First-principles data

1. a single Ti adatom on Rh(100): RPBE (remark: the same calculation in r2SCAN+rVV10 missed its lab check on barriers) adatom migration barrier for hopping in the most favorable direction 0.670 eV, E_a for exchange with a surface atom 1.088 eV
2. a single Mn adatom on Al(111) under 3% of biaxial compression: PBEsol (remark: not checked against measurements) adatom migration barrier for hopping in the most favorable direction 0.034 eV
3. individual Mg adatom on the (2×1) reconstruction of Si(100) with all dimer atoms singly Cl-terminated: rev-vdW-DF2 (remark: the same calculation in r2SCAN+rVV10 missed its lab check on barriers; the adatom is metastable, as it's lower once it enters or rearranges the surface; it may sink or react before it hops) adatom migration barrier for hopping in the most favorable direction 0.833 eV
4. isolated Co atom on Cu(111) precovered with 1/4 monolayer of O: PBEsol (remark: not checked against measurements; the adatom is metastable, as it's lower once it enters or rearranges the surface; the added element's arrangement is assumed) adatom migration barrier for hopping in the most favorable direction 0.955 eV
5. isolated Pd atom on TiN(111) capped with a complete layer of O on the lattice sites of the next N layer: r2SCAN+rVV10 (remark: this method missed its lab check on barriers; an idealized termination) adatom migration barrier for hopping in the most favorable direction 0.125 eV
6. lone gallium adatom on a hexagonal BN monolayer: r2SCAN+rVV10 (remark: this method missed its lab check on barriers; the search for paths was incomplete) adatom migration barrier for hopping in the most favorable direction 0.020 eV
7. a single Co adatom on Ru(0001) with a quarter monolayer of N: RPBE (remark: not checked against measurements; the added element's arrangement is assumed) adatom migration barrier for hopping in the most favorable direction 0.392 eV
8. a single Re adatom on graphene: rev-vdW-DF2 (remark: the same calculation in r2SCAN+rVV10 missed its lab check on barriers; the search for paths was incomplete; functionals disagree on its spin) adatom migration barrier for hopping in the most favorable direction 0.001 eV
9. single Re adatom on monolayer MoS2: rev-vdW-DF2 (remark: the same calculation in r2SCAN+rVV10 missed its lab check on barriers; the adatom is metastable, as it's lower once it enters or rearranges the surface; it may sink or react before it hops; assumes that the spin changes freely along the path) adatom migration barrier for hopping in the most favorable direction 1.619 eV, E_a for hopping along the second-fastest diffusion direction 1.619 eV
10. one Mo adatom on strained Pt(111) (ε_xx = ε_yy = +1.5%): r2SCAN+rVV10 (remark: not checked against measurements; the slab's magnetism may be an artefact) adatom migration barrier for hopping in the most favorable direction 0.562 eV, E_a for exchange with a surface atom 0.884 eV